Si, interstitial Re (Reᵢ), global-minimum configuration found for each charge state by DFT-r2SCAN => V_rel (q = +1, E_F = VBM) 1.8 Å³, relaxation volume ΔV_rel of the +1 charge state, Fermi energy at the conduction band edge -1.0 Å³, ∂E^f/∂ε_biax, (001) plane, tensile ε > 0, q = +1, E_F = VBM -14 meV/%, first derivative of the defect formation energy with respect to tensile strain, [110] uniaxial stress, q = +1, Fermi level pinned at the top of the valence band -7 meV/%